crystal & space group & system & method & remark & result \\
\hline
AgGa₂Ge₂As₅ & C2, monoclinic & - & r2SCAN & - & shear modulus 38 GPa; Young's modulus 95 GPa \\
Cu₂Te & C2/m, monoclinic & start: r²SCAN & G0W0 from r²SCAN & - & lifetime of electrons at 2 eV by G0W0 6.2 fs; inelastic mean free path of electrons at 2 eV by G0W0 3.0 nm; lifetime of holes at 2 eV by G0W0 6.7 fs; inelastic mean free path of holes at 2 eV by G0W0 1.0 nm; inelastic mean free path of electrons at 5 eV by G0W0 1.6 nm \\
IrPS & Pmn21 & temperature: 300 & r2SCAN & - & lattice thermal conductivity along c at 300 K by the Boltzmann equation in r2SCAN 45.35 W/(m K) \\
Tl2SrSb4Si4O20 & Pc & - & HSE06 & - & calculated least direct gap 4.32 eV \\
BeSiSe₃ & Cm, monoclinic & - & r2SCAN & - & density 4.14 g/cm³; energy above competing phases 98 meV/atom; cohesive energy 3.80 eV/atom \\
LiGeNbO₅ & P2₁/c, monoclinic & - & r²SCAN+rVV10 & - & change of the mean refractive index with pressure 5.19 10⁻³ per GPa; largest stress-optic coefficient 10.45 per TPa; largest acousto-optic figure of merit for longitudinal sound 17.50 10⁻¹⁵ s³/kg; largest Brillouin figure n⁷p²/ρv 369 10⁻⁹ m² s/kg \\
UCoC₂ & P4/nmm, tetragonal & - & r2SCAN & - & formation energy -0.17 eV per atom \\
Y2WN4 & Pnma & - & r²SCAN, harmonic & - & lowest optical phonon at Γ (negative if imaginary) by r2SCAN 50 cm⁻¹; highest phonon at Γ without the LO shift by r2SCAN 915 cm⁻¹; lowest phonon among the waves that double the cell (negative if imaginary) by r2SCAN 43 cm⁻¹; most imaginary phonon (negative, or 0 if there is none) by r2SCAN 0 cm⁻¹; top of the phonon spectrum by r2SCAN 917 cm⁻¹; mean phonon frequency by r2SCAN 373 cm⁻¹ \\
Ca₃PtP₂ & Pnma, orthorhombic & - & r2SCAN & - & formation energy -1.23 eV per atom \\
Ba₂SnO₂S₂ & I4/mmm, tetragonal & - & r²SCAN+rVV10 & - & density 5.60 g/cm³; energy above competing phases 17 meV/atom; cohesive energy 5.06 eV/atom \\
HgB₂S₂ & P3̄m1, trigonal & - & r²SCAN+rVV10 & - & formation energy -0.35 eV per atom \\
β-MgCl₂ & P3̄m1, trigonal & - & HSE06+D3 & - & net magnetic moment 0.00 μB per atom \\
Ni₃CuZn₄ & I4/mmm, tetragonal & - & r2SCAN & - & net magnetic moment 0.00 μB per atom \\
AlVO₄ & P1̄, triclinic & - & r2SCAN & - & formation energy -2.86 eV per atom \\
NaBiNb4O4F16 & C2 & - & r²SCANh & - & static dielectric constant 16.3 \\
Bi2Nb3Te5 & I-43m & (321) surface & r²SCAN+rVV10 & may be polar & surface energy 1.07 J/m² \\